Calculated properties

compound	symmetry	system	theory	remark	result
Si	-	substitutional Zn complexed with Cr at an interstitial site, q = +1, S = 3/2, approximately C_3v symmetry	DD-PBE0 on HSE06 geometries	may be spin-contaminated	total net spin on chromium atoms 3.19 electrons; total net spin on silicon atoms -0.09 electrons; total net spin on zinc atoms -0.10 electrons
AlN	-	Ca at the Al position complexed with S at the N position, charge +1, spin 1/2, about Cs symmetry, nucleus: S with 3 Al at 2.18 to 2.19 Å and 1 Ca at 2.47 Å, part of the defect, 3.52 Å from the atom with the most spin	DD-PBE0 on HSE06 geometries	-	³³S nuclear quadrupole coupling constant 7.53 MHz; net spin within the atom's Voronoi cell 0.002 electrons
H-covered Ru(0001) (θ = 1 ML, fcc sites)	-	surface Ru atom (bonded to 3 H and 9 Ru, and to Si of the adsorbate; 0.2 Å above the adsorbate-free surface's top heavy atom) beside intact adsorbed SiCl2, adsorbed at a surface density of 0.99 × 10¹⁴ per cm²	r²SCAN ΔSCF on r²SCAN+rVV10 geometries	its lab check passed, but had no case like this; a bond of the surface opens	Ru 3d5/2 BE (vs. E_F, one-point calibration to experiment) 280.02 eV; Ru 3d5/2 core-level shift with respect to the substrate line 0.03 eV; Ru 3d5/2 CLS in the initial-state approximation, relative to the substrate peak -0.06 eV; Ru 3d5/2 final-state shift vs. the substrate line 0.09 eV
Ge(111) with a monolayer of H (one on each outermost Ge atom)	-	etch step (*Ge)3GeCl + Cl2(g) → (*Ge)2GeCl2 + *GeCl (Cl2 breaking the Ge-Ge back bond), simulation box with 1.25 nm² in-plane area	RPBE//r²SCAN+rVV10	r2SCAN+rVV10 missed its lab check on barriers; a lower path may exist	reaction barrier measured from the adsorbed initial state 0.88 eV; transition-state energy relative to the separated reactants 0.96 eV; overall energy barrier (largest rise from any state to a later one) 0.96 eV
F interstitial in amorphous In-Ga-Zn-O (In:Ga:Zn = 4:1:1)	-	mean across sites	HSE06 + transition-state theory with r²SCAN prefactors	a learned potential made the glass; not checked against measurements; a lower hop is often missed; one hop doesn't show how mobile it is	log10 of the F jump frequency per second via the lowest-barrier path, q = -1, at 100 °C -0.4; log10 of the F jump frequency per second via the lowest-barrier path, q = -1, at 250 °C 3.4; log10 of the F jump frequency per second via the lowest-barrier path, q = -1, at 400 °C 5.5
GaN	-	As at the N position complexed with Fe at the Ga position, q = -1, S = 2, approximate C1 symmetry	DD-PBE0 on HSE06 geometries	-	total net spin on arsenic atoms 0.06 electrons; total net spin on iron atoms 3.48 electrons; total net spin on gallium atoms 0.12 electrons; total net spin on nitrogen atoms 0.34 electrons
RuAl	Pm-3m	kink in the step along [1-11] on the (110) surface, unreconstructed, from the vicinal (6 5 -2) and (10 7 -2) surfaces with kinks 8.6 and 12.0 Å apart and terraces 8.0 and 8.9 Å wide, mean of its four sorts of kink	r²SCAN+rVV10 on rescaled PBEsol geometries	this method missed its lab check; not converged with the slab's thickness or the k-mesh; run without spin, though a magnetic state lies lower; negative in at least one functional, perhaps from numerical error or the kinks' interaction; may include a rearrangement that the flat terrace's cell can't make	E_kink 238 meV
baddeleyite-type HfO2	-	C at the O position complexed with Mg at the Hf position, charge +1, spin 1/2, on the O site with 3 Hf at a mean 2.08 Å, about C1 symmetry, nucleus: O with 1 C at 1.41 Å, 2 Hf at 2.22 to 2.42 Å and 1 Mg at 2.34 Å, 1.41 Å from the atom with the most spin	r²SCAN on HSE06 geometries	in a test radical the isotropic part was over 25% off the all-electron value	¹⁷O hyperfine coupling (A_xx + A_yy + A_zz)/3 -30.9 MHz; ¹⁷O anisotropic HFCC A_aniso (A∥ = A_iso + 2A_aniso) -19.9 MHz
cleavage of the B–N bond between B(NH2)2 and NHB(NH2)2 by HF and H3O⁺ (aq), cluster model of BN	-	with 3 extra water molecules treated explicitly, 1 mol L⁻¹ preassembled etchant, via an associative pathway	r²SCAN-D4/SMD//B3LYP-D4	this method missed its lab check	ΔG(separated reactants → adduct Int4) at 25 °C -79.6 kJ/mol; ΔG(TS5, B-N breaking) at 25 °C relative to separated reactants -27.5 kJ/mol; ΔG of the product complex vs. separated reactants (25 °C) -137.6 kJ/mol
bare Pt(111) surface	-	ordered monolayer of the carboxylic acid C7HF5O2 (R-COOH → RCOO* + ½ H2, R = pentafluorophenyl), surface density 3 molecules per nm², 1 in each cell	rev-vdW-DF2	this kind of calculation missed its lab check	monolayer thickness (top atom of the uncoated surface to top atom of the molecules, excluding H) 8.3 angstrom
bare rutile SnO2(110)	-	ordered monolayer of the amine C10H6F17N (R-NH2 → RNH2*, R = 1H,1H,2H,2H-perfluorodecyl)	r²SCAN+rVV10 on rev-vdW-DF2 geometries	not checked against measurements; sensitive to the slab's thickness; a small difference, which magnifies errors	ΔE per added molecule (1.86 → 2.33 molecules/nm², ΔE < 0 favorable) -3.2 eV; ΔE per added molecule (2.33 → 3.11 molecules/nm², ΔE < 0 favorable) -2.1 eV
bare a-InGaZnO4 surface	-	one impact of a neutral 25 eV Ar atom, incidence: normal, impact parameters: 0.86 Å (O, 2.0 Å deep) and 1.02 Å (Zn, 2.0 Å deep), slab temperature: 0 K, depth origin: topmost host atom, positive downward	r²SCAN molecular dynamics	one trajectory, not a mean; a learned potential made the glass	nearest-neighbor distance of the projectile at t = 1.2 fs 3.85 angstrom; nearest-neighbor distance of the projectile at t = 7.1 fs 3.22 angstrom; nearest-neighbor distance of the projectile at t = 13 fs 2.61 angstrom; nearest-neighbor distance of the projectile at t = 19 fs 2.04 angstrom; nearest-neighbor distance of the projectile at t = 27.9 fs 1.55 angstrom; nearest-neighbor distance of the projectile at t = 50.4 fs 2.15 angstrom
4H-SiC	-	P at the C position complexed with H at an interstitial site, at the k site of the C sublattice, magnetization 0 μB (charge state +2) and 1 μB (charge state +1), metastable geometry in charge state +1	DD-r²SCAN	one charge is never the lowest (negative U); it has rearranged away from the named sites; the pair isn't bound at some charges; such values missed their lab check	optical ionization energy (vertical) for electron detrapping from charge +1 1.21 eV; vertical luminescence energy for valence-band hole capture, initial defect charge +1 2.29 eV
clean InP(110) surface after uptake of 2.7 Br atoms/nm²	-	periodic surface cell, 1.47 nm² in area	HSE06//r²SCAN+rVV10	a rebuilt layer, which a real surface needn't reach; r2SCAN+rVV10 missed its lab check on level shifts	E_v of the slab's upper half relative to E_vac -6.39 eV; lowest unoccupied state in the upper half of the slab, referenced to the vacuum level -4.64 eV
a-In–Ga–Zn–O with cation ratio In:Ga:Zn = 2:1:1	-	Zn atom (bonded to 4 O; 2.37 Å from the defect) at interstitial H (charge -1; as a hydroxyl; nearest metals Zn at 2.4 Å, Zn at 2.4 Å, Ga at 2.8 Å, In at 2.9 Å and Ga at 3.0 Å)	r2SCAN	not checked against measurements; a learned potential made the glass; it may ionize in a larger cell; metals trap two of the electrons, and in HSE06 such forms are almost never as stable as charge +1; without the cell's charged background, about 0.2 eV higher per unit of positive charge; with the core hole its sign may differ	Zn 1s binding energy shift without final-state effects, relative to the Zn average in the defect-free film 0.20 eV; Zn 1s BE shift (initial state only, same atom, defective minus pristine) 0.31 eV
bare Nb(110)	-	ordered monolayer of the carboxylic acid C9H18O2 (R-COOH → RCOO* + ½ H2, R = octyl), 4.34 molecules per nm², 1 per cell	rev-vdW-DF2	this kind of calculation missed its lab check; a carboxylate has bent over, and binds through its carbon too	monolayer thickness (top atom of the uncoated surface to top atom of the molecules, excluding H) 9.9 angstrom